Calculated properties

According to r2SCAN meta-GGA, D022 VPt₃ (I4/mmm) has a ρ_calc of 17.91 g/cm^3, a decomposition energy ΔEd (compound minus competing phases) of 5 meV/atom, an E_coh per atom of 5.92 eV per atom and an electronic density of states at the Fermi level N(EF) of 0.72 per eV per atom.
At the r2SCAN meta-GGA level, the cesium ozonide(101̄) surface (P2₁/c) shows a valence band maximum below the vacuum level of 4.6 eV.